DFT results

a-InGaZnO4 cooled at a rate of 3 × 10¹² K/s, O atom (of a hydroxyl; neighbours Ga at 1.85 Å (which has 4 O), Ga at 2.14 Å (5 O); H at 0.992 Å; 0.99 Å from the defect) at interstitial H (charge +1; as a hydroxyl; nearest metals Ga at 2.3 Å, Ga at 2.6 Å, In at 2.8 Å, In at 3.1 Å and In at 3.1 Å) / LAK on r2SCAN geometries (remark: such values missed their lab check; a learned potential made the glass; the sign means little, as η is near 1) / C_Q (e²qQ/h) of ¹⁷O: 5.50 MHz / asymmetry parameter η of the electric field gradient tensor: 0.91